Computed values

rhombohedral Li$_2$MgSi$_2$O$_6$ (space group R-3), at 6 GPa by rigid-ion Morse (force field) => average volume per atom 8.9 A^3/atom
hexagonal ZnSiN$_2$ (space group P-6m2) by DFT (PBE) (remark: doubtful: it includes the strain energy of another functional's geometry) => formation energy per atom 0.51 eV atom⁻¹
orthorhombic NbWO$_4$ (space group Cmmm), +2.4% biaxial strain in the (001) plane by DFT (PBE) => average volume per atom 12.0 A^3/atom
monoclinic ScTaO$_4$ (space group Pc), at 12 GPa by vdW-DF-C09 => average volume per atom 10.0 A^3/atom
InSbO4 (space group P-4m2), at 2 GPa by DFT (PBEsol) (remark: doubtful) => DOS near E$_F$ (about ±0.2 eV) 0.024 states/eV per atom
trigonal Al$_4$Se$_3$S (space group P3m1) by rev-vdW-DF2 => hole effective mass (harmonic mean over directions) 0.456 mₑ
B2 ScAg (space group Pm-3m) by DFT-LDA => DOS near E$_F$ (about ±0.2 eV) 0.846 states/eV per atom, mean carrier speed at the Fermi energy 4.398 10⁵ m/s, modulus of rigidity (Hill average) 32.94 GPa, Young's modulus (Voigt–Reuss–Hill average) 89.22 GPa, elastic stiffness coefficient c$_{11}$ 124.8 GPa, elastic stiffness coefficient c$_{12}$ 90.80 GPa
tetragonal SrCdOsO$_4$ (space group I4mm) by r2SCAN meta-GGA => computed band gap E$_g$ 0.00 eV
rhombohedral Hf$_7$CN$_6$ (space group R-3m), -1% biaxial strain in the (0001) plane by PET-OMat-S (machine-learned potential) => strain energy 3.287 meV atom⁻¹, mean in-plane stress (negative in compression) -4.490 GPa
rhombohedral In$_2$STe$_2$ (space group R3m) by DFT-LDA => computed band gap E$_g$ 0.00 eV
monoclinic In$_2$Ga$_3$N$_5$ (space group C2) by DFT-LDA => hole effective mass (harmonic mean over directions) 0.208 mₑ
trigonal Al$_2$AsBi (space group P3m1) by PET-OMat-S (machine-learned potential) => formation energy per atom -0.11 eV atom⁻¹
fcc Ir (space group Fm-3m) by DFT (PBEsol) => bulk modulus K 389 GPa [experiment: bulk modulus 358 GPa (298 K)]
orthorhombic Cd$_3$ZnTe$_2$Se$_2$ (space group Amm2), -3.6% uniaxial strain along [001] by Stillinger-Weber (force field) => average volume per atom 29.0 A^3/atom
trigonal AuCuSn$_2$ (space group P3m1) by DFT (PBE) => average volume per atom 21.5 A^3/atom
cubic CaF$_2$ (space group Fm-3m) by r2SCAN meta-GGA => lowest optical phonon frequency at Γ (imaginary shown as negative) 263.2 cm-1, one-third of the trace of the high-frequency dielectric tensor 2.191 [experiment: electronic permittivity 2.045 (fluorite)]